DFT results

DFT-PBE predicts that orthorhombic Bi2Pd2Ba13 (No. 71) has a magnetic moment per atom of 0.0 μ_B/atom.

DFT-r2SCAN gives cubic W2RbO6 (No. 227) a formation enthalpy of -2.3 eV atom⁻¹.

DFT-r2SCAN gives orthorhombic Ba2TaO6B (No. 36) an atomic volume of 15 Å3/atom.

DFT-r2SCAN gives OsBe3 (I4/mmm) an atomic volume of 9 Å3/atom.

DFT-r2SCAN predicts that monoclinic OsScSr2O6 (No. 14) has an atomic volume of 13 Å3/atom.

r2SCAN+U gives CrVO3 (P21/c) a ρ of 5.05 g/cm3 and an E_hull (compound itself excluded from the hull) of 4 meV/atom.

DFT-r2SCAN gives orthorhombic NaGe2N3 (No. 36) an atomic volume of 12 Å3/atom.

r2SCAN+rVV10 gives monoclinic VFe2Br6 (No. 10) (remark: the magnetic order is undecided) a maximum on-site magnetic moment of 3.57 Bohr magnetons and a saturation magnetization of 0.58 T.

DFT-PBE gives CsLaTe2 (R-3m) a ρ of 4.96 g/cm3 and a crystal binding energy relative to isolated atoms of 3.95 eV atom⁻¹.

DFT-PBE gives cubic NiLaB (No. 198) an atomic volume of 16 Å3/atom.

DFT-r2SCAN predicts that rhombohedral ZrAg7F15 (No. 160) (remark: the magnetic order is undecided) has a maximum on-site magnetic moment of 0.50 Bohr magnetons, a saturation magnetization of 0.14 T, a magnitude of the spin polarization at the Fermi level of 100 % and an energy gain of the FM state over the most stable alternative spin configuration of 0.0 meV per magnetic atom.

DFT-r2SCAN gives orthorhombic La2Ca2O5 (No. 63) a ρ of 5.14 g/cm3, an E_hull (compound itself excluded from the hull) of 85 meV/atom and a crystal binding energy relative to isolated atoms of 6.31 eV atom⁻¹.